According to PBEsol+D3(BJ), CdAg2SiS2Se2 in C2 has a directional harmonic mean hole mass ⟨1/m_h*⟩⁻¹ of 0.987 m₀.
According to r2SCAN+D3(BJ)-ATM, C2Cl3N in P21/c (at 1.5 GPa) has a directional harmonic mean hole mass ⟨1/m_h*⟩⁻¹ of 2.887 m₀.
According to r2SCAN+D3(BJ), C2H8ClN5O in P-1 (ε_[001] = -4.5%, uniaxial) (remark: doubtful) has a directional harmonic mean hole mass ⟨1/m_h*⟩⁻¹ of 5.378 m₀.
At the mTASK level, NdHI2 in R3m (on the lattice of LaHI2) (remark: doubtful) shows a directional harmonic mean hole mass ⟨1/m_h*⟩⁻¹ of 2.151 m₀.
According to GLLB-SC, β-gallium(III) nitride has a directional harmonic mean hole mass ⟨1/m_h*⟩⁻¹ of 0.406 m₀. When GaN (phase not stated) is measured, the hole mass is 0.6 m_e (4 K).
According to HLE17, ordered ZnSe0.5S0.5 in Pmc21 has a directional harmonic mean hole mass ⟨1/m_h*⟩⁻¹ of 0.540 m₀ and a median photon energy hν for optical transitions of 6.633 eV.
According to DFT (PBEsol), C12Cl8N4O2 in C2/m has a directional harmonic mean hole mass ⟨1/m_h*⟩⁻¹ of 2.291 m₀.
At the DFT (r2SCAN) level, ordered Cd0.75Mg0.25S0.5Te0.5 in Pmm2 (+1.6% biaxial strain in (100), no Poisson relaxation) (remark: doubtful) shows a directional harmonic mean hole mass ⟨1/m_h*⟩⁻¹ of 0.344 m₀.
According to DFT (PBEsol), SiN2 in Pa-3 (remark: doubtful) has a directional harmonic mean hole mass ⟨1/m_h*⟩⁻¹ of 0.703 m₀.
According to LAK, TaVO5 in Pmc21 (+4.5% biaxial strain in the (001) plane) (remark: doubtful) has a directional harmonic mean hole mass ⟨1/m_h*⟩⁻¹ of 5.140 m₀.
At the HSE06+D3 level, GaBN2 in P-6m2 (remark: doubtful) shows a directional harmonic mean hole mass ⟨1/m_h*⟩⁻¹ of 0.525 m₀.
At the rSCAN level, GeSi5 in C222 (+3% biaxial strain in the (001) plane) (remark: doubtful: the gap is so narrow that the bands may be inverted) shows a directional harmonic mean hole mass ⟨1/m_h*⟩⁻¹ of 0.201 m₀.
At the DFT (r2SCAN) level, ilmenite-type ZnSiO3 in R-3 (+3.6% uniaxial strain along [0001]) (remark: doubtful) shows a directional harmonic mean hole mass ⟨1/m_h*⟩⁻¹ of 1.789 m₀.
At the DFT (r2SCAN) level, KCN in R3m (at 5 GPa) (remark: doubtful) shows a directional harmonic mean hole mass ⟨1/m_h*⟩⁻¹ of 3.223 m₀.
According to DFT (PBEsol), the manganese hafnium fluoride MnHfF6 in R-3 (remark: doubtful) has a directional harmonic mean hole mass ⟨1/m_h*⟩⁻¹ of 1.794 m₀.
At the DFT (PBEsol) level, ordered Ba0.5Sr0.5SO4 in P-3m1 (remark: doubtful) shows a directional harmonic mean hole mass ⟨1/m_h*⟩⁻¹ of 2.739 m₀.
At the SCAN level, the calcium bismuth oxide Ca5Bi2O2 in P4/mmm shows a directional harmonic mean hole mass ⟨1/m_h*⟩⁻¹ of 0.193 m₀.
According to mBEEF, BeCN2 in I-42d ((001) biaxial strain, ε = -0.75%) has a directional harmonic mean hole mass ⟨1/m_h*⟩⁻¹ of 1.780 m₀, a strain energy of 0.759 meV atom⁻¹ and an average in-plane normal stress (+ tensile, − compressive) of -0.954 GPa.
According to DFT (r2SCAN), NiKO6I in P312 (ε_[0001] = +1.2%, uniaxial) (remark: doubtful) has a directional harmonic mean hole mass ⟨1/m_h*⟩⁻¹ of 4.385 m₀.
According to rVV10, C4H3Cl2NS in P21/c (P = 1.5 GPa) has a directional harmonic mean hole mass ⟨1/m_h*⟩⁻¹ of 2.159 m₀.
At the DFT (PBEsol) level, ordered Mg0.25Cd0.75S0.25Se0.75 in P3m1 ((0001) biaxial strain, ε = -3%) shows a directional harmonic mean hole mass ⟨1/m_h*⟩⁻¹ of 0.274 m₀, a strain energy of 13.61 meV atom⁻¹ and an average in-plane normal stress (+ tensile, − compressive) of -2.668 GPa.
At the DFT (r2SCAN) level, Pb6Se5Te in P-3m1 (remark: doubtful) shows a directional harmonic mean hole mass ⟨1/m_h*⟩⁻¹ of 0.141 m₀.
According to LAK, C10H4F3NO2S in P21/c (remark: doubtful) has a directional harmonic mean hole mass ⟨1/m_h*⟩⁻¹ of 4.924 m₀.
At the DFT (PBEsol) level, the magnesium cadmium zinc oxide Mg2Cd3ZnO6 in P2/m (ε_[010] = -1%, uniaxial) (remark: doubtful: the gap is so narrow that the bands may be inverted) shows a directional harmonic mean hole mass ⟨1/m_h*⟩⁻¹ of 0.761 m₀.